DFT results

According to PBEsol, Li2Na (space group Fd-3m) has a logarithmic average phonon frequency ω_log of 17.8 meV and a λep⟨(ħω)²⟩ of 121 meV².
According to r²SCAN, Ca2ZnBiAs (space group Cmc21) has a ΔEf of -0.96 eV/atom.
At the HSE06 level, NaBeH3 (space group Immm) (remark: without LO-TO splitting) shows a highest-frequency Γ mode without LO–TO splitting of 1826 cm^-1.
According to r²SCAN, from the optical spectrum, Li2NiGa (space group F-43m) has a free-carrier plasma energy of 6.93 eV.